Computed values

tetragonal Co<sub>2</sub>AlB<sub>2</sub> [P4/mbm] was studied in r2SCAN, where its mean Bader basin volume (Co) equals 10.9 Å³, its mean Bader basin volume (Al) equals 4.3 Å³ and its mean Bader basin volume (B) equals 8.5 Å³.

triclinic C<sub>6</sub>H<sub>12</sub>Ga<sub>4</sub>O<sub>18</sub>P<sub>6</sub> [P-1] was studied in r2SCAN+rVV10, where its gap slope with pressure equals 51.8 meV/GPa, its theoretical gap slope with log volume equals -1.95 eV, its theoretical least direct gap slope with log volume equals -1.07 eV and its hydrostatic bulk modulus equals 37.7 GPa.

Within r2SCAN+rVV10, triclinic C<sub>7</sub>H<sub>16</sub>AgB<sub>11</sub>N<sub>4</sub> [P-1] is found to have an electrons per atom (filled shells, N 2p) of 3.5, a band centre from the valence band top (filled shells, N 2p) of -3.41 eV, an electrons per atom (filled shells, H 1s) of 0.8 and a band centre from the valence band top (filled shells, H 1s) of -3.51 eV.

Within r2SCAN, tetragonal Li<sub>2</sub>Sr<sub>4</sub>Si<sub>4</sub>ON<sub>8</sub> [P4/mnc] is found to have a mean Bader basin volume (Li) of 2.7 Å³, a mean Bader basin volume (Sr) of 17.3 Å³, a mean Bader basin volume (Si) of 3.1 Å³, a mean Bader basin volume (O) of 15.4 Å³ and a mean Bader basin volume (N) of 17.4 Å³.

Within r2SCAN, rhombohedral BiMgO<sub>3</sub> [R-3] is found to have a shear modulus of 70.5 GPa, a Young's modulus of 180 GPa, a Poisson ratio of 0.27, a density of 6.94 g/cm³, a hydrostatic bulk modulus of 132 GPa and a universal anisotropy index of 0.03.

tetragonal TiPtGa<sub>2</sub> [P4/mmm] was studied in r2SCAN, where its plasma frequency equals 5.10 eV, its rms Fermi velocity equals 5.64 ×10⁵ m/s, its resistivity times mean free path equals 11.4 ×10⁻¹⁶ Ω m², its lowest plasma frequency equals 4.65 eV, its highest plasma frequency equals 5.31 eV and its resistivity times mean free path along best axis equals 11.0 ×10⁻¹⁶ Ω m².

SrLu2Se4 [Pnma] was studied in r2SCAN+rVV10, where its electron density of states mass equals 0.52 m_e, its effective density of conduction states at 300 K equals 9.4e+18 per cm³, its distance to the next conduction band equals 0.30 eV, its hole mass equals 0.65 m_e, its hole density of states mass equals 1.1 m_e and its effective density of valence states at 300 K equals 2.7e+19 per cm³.

Within r2SCAN+rVV10, trigonal KNaHfBr<sub>6</sub> [P-31c] is found to have a formation energy of -1.73 eV per atom.

Within r2SCAN, monoclinic RbLa(CO<sub>3</sub>)<sub>2</sub> [C2/c] is found to have a field gradient Vzz (Rb) of -1.86 ×10²¹ V/m², a field gradient's asymmetry (Rb) of 0.78, a quadrupole coupling size (Rb) of 6.00 MHz, a highest NQR line (Rb) of 3.29 MHz, a field gradient Vzz (La) of -6.04 ×10²¹ V/m² and a field gradient's asymmetry (La) of 0.80.

cubic LiMgPtAl [F-43m] was studied in r2SCAN, where its electrons per atom (filled shells, Pt 5d) equals 9.3, its band centre from the Fermi level (filled shells, Pt 5d) equals -3.78 eV, its electrons per atom (filled shells, Al 3p) equals 2.9 and its band centre from the Fermi level (filled shells, Al 3p) equals -3.03 eV.

triclinic C<sub>11</sub>H<sub>13</sub>NO<sub>3</sub>S [P-1] was studied in r2SCAN+rVV10, where its electrons per atom (filled shells, N 2p) equals 3.7, its band centre from the valence band top (filled shells, N 2p) equals -4.76 eV, its electrons per atom (filled shells, S 3p) equals 1.7 and its band centre from the valence band top (filled shells, S 3p) equals -7.03 eV.

Within r2SCAN+rVV10, orthorhombic Ba<sub>2</sub>NpS<sub>4</sub> [Pbam] is found to have an electron mass (along c) of 4.4 m_e, an electron mass (along b) of 11 m_e and an electron mass (along a) of 19 m_e.